DFT results

N12 predicts that a (0001) slab of Ta₃S₄ in P6₃/m (6.6-Å-thick slab) has an electronic DOS in a window of about ±0.2 eV centered on the Fermi energy of 0.403 states/eV per atom. HSEsol+SOC gives a (0 1 0) slab of CaIrGaSn in Cmc2₁ (10.5-Å-thick slab) (remark: doubtful) an electronic DOS in a window of about ±0.2 eV centered on the Fermi energy of 0.405 states/eV per atom. BEEF-vdW gives a (11-20) slab of ScZnIn in P6₃mc (6.7-Å-thick slab) an electronic DOS in a window of about ±0.2 eV centered on the Fermi energy of 0.945 states/eV per atom. HSE06 predicts that a (1 0 1) slab of LaNi₄Si₂ in I4/mcm (7.7-Å-thick slab) has an electronic DOS in a window of about ±0.2 eV centered on the Fermi energy of 0.489 states/eV per atom. PBEsol gives Y₄ZnC₂Bi in P-6m2 an electronic DOS in a window of about ±0.2 eV centered on the Fermi energy of 0.747 states/eV per atom, a modulus of rigidity (Hill average) of 30.06 GPa, a polycrystalline Young's modulus (Hill) of 79.72 GPa, an elastic constant C11 of 135.5 GPa, an elastic constant C12 of 50.31 GPa and an elastic constant C13 of 56.95 GPa. HSE06 gives the (010) surface of HgSn3SbAs in P21/m (4.1 Å film) (remark: doubtful) an electronic DOS in a window of about ±0.2 eV centered on the Fermi energy of 0.209 states/eV per atom. PBEsol gives a (11-20) slab of MnFePdNi in P3m1 (6.4-Å-thick slab) (remark: doubtful) an electronic DOS in a window of about ±0.2 eV centered on the Fermi energy of 1.243 states/eV per atom, a spin polarization P close to the Fermi level of -29.83 % and a largest local magnetic moment (spin contribution) of 3.414 μ_B. r2SCAN+D3(BJ) predicts that a nanosheet of NbMo₂S₂Se₄ in Cm (1-layer slab) has an electronic DOS in a window of about ±0.2 eV centered on the Fermi energy of 0.448 states/eV per atom.